Calculated properties

Task: estimate the PBEsol result for a neutral Ta antisite on the W site (Ta_W) in TaWN2 (Pmm2, #25) (32-atom cell).
Answer: DOS near EF (about ±0.4 eV) 0.358 states/eV per atom

Q: What does r²SCAN+SOC give for Th4AsP3Te4 (I-42m, #121) (remark: doubtful)?
A: The DOS near EF (about ±0.4 eV) is 0.235 states/eV per atom.

Q: What does PBE give for a B atom occupying a C lattice site (B_C) in Si2CGe (P-4m2, #115) (12.5% B)?
A: The DOS near EF (about ±0.4 eV) is 0.183 states/eV per atom.

Task: estimate the LDA result for TaWCo4 (P-6m2, #187).
Answer: DOS near EF (about ±0.4 eV) 1.458 states/eV per atom

Task: estimate the vdW-DF-cx result for a Ge atom occupying a Bi lattice site (Ge_Bi) in In2GaP2Bi (P3m1, #156) (1 in 4).
Answer: DOS near EF (about ±0.4 eV) 0.111 states/eV per atom

Task: estimate the PBEsol result for a Pd atom occupying an Au lattice site (Pd_Au) in AuCuAl2 (P21/m, #11) (1 in 8).
Answer: DOS near EF (about ±0.4 eV) 0.252 states/eV per atom

Q: What does r2SCAN give for gold (Au)?
A: The DOS near EF (about ±0.4 eV) is 0.306 states/eV per atom.

Task: estimate the LDA result for Ni3Cd2Sn2 (C2/m).
Answer: DOS near EF (about ±0.4 eV) 0.599 states/eV per atom